DFT results

At the r²SCAN on r²SCAN+rVV10 geometries level, an unsupported 8-cation-layer ZrO₂ (111) slab cleaved from the centrosymmetric orthorhombic Pbcn phase (indexed on a 5.0 × 5.6 × 5.2 Å cell, bare) (remark: not checked against measurements; the Pbcn crystal isn't quite a minimum; it may have no barrier to the lower form; only metastable) shows a specific surface energy (mean of both faces) of 1.32 J/m^2, an E − E(bulk monoclinic P21/c) of 374.3 meV per cation and an absolute vacuum-level difference between the two surfaces of 0.01 eV.
According to r²SCAN+rVV10, a free-standing (101) film of 8 cation layers cut from tetragonal (P42/nmc) HfO2 (indexed on a 3.6 × 3.6 × 5.2 Å cell, with 4 × (O replaced by 2 F) on each face per 45 Å² cell) (remark: not checked against measurements; it may have no barrier to the lower form; only metastable) has a specific surface energy (mean of both faces, relative to the crystal and free HF and H2O at 0 K) of -0.95 J/m^2, a total energy referenced to the monoclinic (P21/c) bulk crystal and isolated HF and H₂O at T = 0 K of -38.1 meV per cation, a ΔE per O → 2 F exchange vs. the bare slab (HF in, H₂O out, negative if favorable) of -1.750 eV, a ΔE above the lowest-energy configuration found for the same film of 54 meV per cation, an absolute vacuum-level difference between the two surfaces of 0.16 eV and an ionization energy shift with respect to the bare film (referenced to the bulk band edge, average of both faces) of 0.54 eV.
At the LDA on r²SCAN+rVV10 geometries level, an isolated slab with 5 metal-atom layers built from bulk P21/c Hf₀.₅Zr₀.₅O₂ in the (111) orientation (Hf and Zr in alternate planes, with 1 × (O replaced by 2 Cl) on each face per 49 Å² cell) (remark: not checked against measurements) shows a specific surface energy (mean of both faces, relative to the crystal and free HCl and H2O at 0 K) of 1.00 J/m^2, a total energy referenced to the monoclinic (P21/c) bulk crystal and isolated HCl and H₂O at T = 0 K of 306.5 meV per cation, a ΔE per O → 2 Cl exchange vs. the bare slab (HCl in, H₂O out, negative if favorable) of -1.761 eV and an absolute vacuum-level difference between the two surfaces of 0.01 eV.